Q: What does r2SCAN meta-GGA give for the La-Ni-Cu compound La2Ni5Cu5 (Pmmm, No. 47)?
A: The shortest Ni–Ni distance is 2.45 angstrom, the Ni–Cu nearest-neighbor distance is 2.47 angstrom and the La–Ni nearest-neighbor distance is 2.86 angstrom.

Task: estimate the r2SCAN+rVV10 result for the Sr-Ca-Bi compound Sr3Ca2Bi3 (P63/mcm, No. 193).
Answer: Sr–Bi nearest-neighbor distance 3.28 angstrom and Ca–Bi nearest-neighbor distance 3.44 angstrom

Task: estimate the r2SCAN meta-GGA result for the Hf-Nb-Al compound Hf3Nb3Al2 (Pmmm, No. 47).
Answer: shortest Nb–Nb distance 2.83 angstrom, Hf–Al nearest-neighbor distance 2.85 angstrom and Hf–Nb nearest-neighbor distance 2.90 angstrom

Task: estimate the r2SCAN+rVV10 result for KP2Po (P21/m, No. 11).
Answer: shortest P–P distance 2.22 angstrom, P–Po nearest-neighbor distance 2.61 angstrom and K–P nearest-neighbor distance 3.38 angstrom

Q: What does r2SCAN meta-GGA give for the Mn-Co-Zn compound Mn6Co5Zn (Cmmm, No. 65)?
A: The Mn–Co nearest-neighbor distance is 2.45 angstrom and the Mn–Zn nearest-neighbor distance is 2.56 angstrom.

Task: estimate the r2SCAN meta-GGA result for BBiGa2O6 (C2/c, No. 15).
Answer: B–O nearest-neighbor distance 1.45 angstrom, Ga–O nearest-neighbor distance 1.82 angstrom and Bi–O nearest-neighbor distance 2.32 angstrom

Q: What does r2SCAN+U give for Na3Ni2PdO6 (C2/m)?
A: The Ni–O nearest-neighbor distance is 2.00 angstrom, the Pd–O nearest-neighbor distance is 2.02 angstrom and the Na–O nearest-neighbor distance is 2.32 angstrom.

Task: estimate the r2SCAN+rVV10 result for vacancy-ordered double perovskite Br6Cs2Ru.
Answer: Ru–Br nearest-neighbor distance 2.50 angstrom and Cs–Br nearest-neighbor distance 3.74 angstrom

Task: estimate the r2SCAN meta-GGA result for yttrium manganese silicide (YMn2Si) (R3m, No. 160).
Answer: shortest Mn–Mn distance 2.42 angstrom, Mn–Si nearest-neighbor distance 2.47 angstrom and Y–Si nearest-neighbor distance 3.03 angstrom

Q: What does r2SCAN meta-GGA give for Ca7Sb3N2 (Cmmm)?
A: The Ca–N nearest-neighbor distance is 2.38 angstrom and the Ca–Sb nearest-neighbor distance is 3.28 angstrom.

Task: estimate the r2SCAN meta-GGA result for yttrium gallium silicide (Y5Ga2Si2) (Cmce, No. 64).
Answer: shortest Si–Si distance 2.50 angstrom, Y–Ga nearest-neighbor distance 2.99 angstrom and Y–Si nearest-neighbor distance 3.01 angstrom

Q: What does r2SCAN meta-GGA give for Y2NiZnSi2 (Pmm2)?
A: The Ni–Si nearest-neighbor distance is 2.25 angstrom, the Zn–Si nearest-neighbor distance is 2.37 angstrom, the Y–Si nearest-neighbor distance is 3.00 angstrom and the Y–Ni nearest-neighbor distance is 3.02 angstrom.

Q: What does r2SCAN meta-GGA give for AmCdO7SbTi (Imma, No. 74)?
A: The Sb–O nearest-neighbor distance is 1.96 angstrom, the Ti–O nearest-neighbor distance is 1.96 angstrom, the Cd–O nearest-neighbor distance is 2.18 angstrom and the Am–O nearest-neighbor distance is 2.27 angstrom.

Task: estimate the r2SCAN+rVV10 result for GeMn3S7 (P1, No. 1).
Answer: Ge–S nearest-neighbor distance 2.24 angstrom and Mn–S nearest-neighbor distance 2.30 angstrom

Q: What does r2SCAN+U give for BeFeGe2O6 (C2/c, No. 15)?
A: The Be–O nearest-neighbor distance is 1.62 angstrom, the Ge–O nearest-neighbor distance is 1.72 angstrom and the Fe–O nearest-neighbor distance is 2.07 angstrom.

Task: estimate the r2SCAN meta-GGA result for Pd8BBi2 (C2/m).
Answer: Pd–B nearest-neighbor distance 2.06 angstrom, shortest Pd–Pd distance 2.72 angstrom and Pd–Bi nearest-neighbor distance 2.81 angstrom

Q: What does r2SCAN+U+rVV10 give for NaHgMnCl5 (C2/c)?
A: The Mn–Cl nearest-neighbor distance is 2.35 angstrom, the Hg–Cl nearest-neighbor distance is 2.56 angstrom and the Na–Cl nearest-neighbor distance is 2.80 angstrom.

Q: What does r2SCAN+rVV10 give for BiHg2KRbSb (P3m1, No. 156)?
A: The Hg–Sb nearest-neighbor distance is 2.83 angstrom, the Hg–Bi nearest-neighbor distance is 2.85 angstrom, the K–Hg nearest-neighbor distance is 3.62 angstrom and the Rb–Bi nearest-neighbor distance is 3.84 angstrom.

Task: estimate the r2SCAN meta-GGA result for the Hf-Pd-Cu-Al compound HfPdCuAl (F-43m, No. 216).
Answer: Hf–Cu nearest-neighbor distance 2.72 angstrom, Hf–Pd nearest-neighbor distance 2.72 angstrom and Pd–Al nearest-neighbor distance 2.72 angstrom

Q: What does r2SCAN meta-GGA give for the La-Co-Pd compound La8Co3Pd2 (C2/m, No. 12)?
A: The La–Co nearest-neighbor distance is 2.67 angstrom and the La–Pd nearest-neighbor distance is 2.97 angstrom.

Q: What does r2SCAN meta-GGA give for the La-Pt-Al compound LaPtAl2 (Cmcm, No. 63)?
A: The Pt–Al nearest-neighbor distance is 2.54 angstrom and the La–Pt nearest-neighbor distance is 3.12 angstrom.

Task: estimate the r2SCAN meta-GGA result for Mg2CuAgBi2 (Pm).
Answer: Cu–Bi nearest-neighbor distance 2.74 angstrom, Mg–Cu nearest-neighbor distance 2.77 angstrom, Mg–Ag nearest-neighbor distance 2.82 angstrom and Ag–Bi nearest-neighbor distance 2.86 angstrom

Task: estimate the r2SCAN meta-GGA result for the Ti-Ta-Al compound TiTa2Al (P4/mmm, No. 123).
Answer: shortest Ta–Ta distance 2.77 angstrom and Ti–Al nearest-neighbor distance 2.77 angstrom

Task: estimate the r2SCAN meta-GGA result for Cs2Cu(SeO4)2·4H2O (P21/c, No. 14).
Answer: H–O nearest-neighbor distance 0.98 angstrom, Se–O nearest-neighbor distance 1.64 angstrom, Cu–O nearest-neighbor distance 1.96 angstrom and Cs–O nearest-neighbor distance 3.19 angstrom

Q: What does r2SCAN meta-GGA give for yttrium copper zinc germanide (Y2Cu4ZnGe3) (P-4m2, No. 115)?
A: The Cu–Ge nearest-neighbor distance is 2.34 angstrom, the Cu–Zn nearest-neighbor distance is 2.44 angstrom and the Y–Ge nearest-neighbor distance is 3.06 angstrom.

Task: estimate the r2SCAN+rVV10 result for ThTe2Cl2 (C2/m).
Answer: Th–Cl nearest-neighbor distance 2.77 angstrom and shortest Te–Te distance 2.87 angstrom

Task: estimate the r2SCAN meta-GGA result for the Pd-Pt-Ag compound Pd3PtAg (C2/m, No. 12).
Answer: Pd–Pt nearest-neighbor distance 2.73 angstrom, shortest Ag–Ag distance 2.77 angstrom and shortest Pd–Pd distance 2.77 angstrom

Q: What does r2SCAN+rVV10 give for CeYSe2 (R-3m)?
A: The Y–Se nearest-neighbor distance is 2.87 angstrom and the Ce–Se nearest-neighbor distance is 3.00 angstrom.

Task: estimate the r2SCAN meta-GGA result for rubidium gold fluoride (Rb6Au4F) (P4/mnc, No. 128).
Answer: Rb–F nearest-neighbor distance 2.67 angstrom and shortest Au–Au distance 2.86 angstrom

Q: What does r2SCAN meta-GGA give for the Sc-Zr-Cu compound Sc4ZrCu (P4/mmm, No. 123)?
A: The Sc–Cu nearest-neighbor distance is 2.78 angstrom and the Sc–Zr nearest-neighbor distance is 3.20 angstrom.

Task: estimate the r2SCAN meta-GGA result for the Y-Mg-Pt compound Y9Mg5Pt4 (P4/mmm, No. 123).
Answer: Y–Pt nearest-neighbor distance 2.82 angstrom, shortest Mg–Mg distance 3.17 angstrom and Y–Mg nearest-neighbor distance 3.28 angstrom

Task: estimate the r2SCAN+rVV10 result for Cs2AsBr5 (I4mm).
Answer: As–Br nearest-neighbor distance 2.37 angstrom and Cs–Br nearest-neighbor distance 3.71 angstrom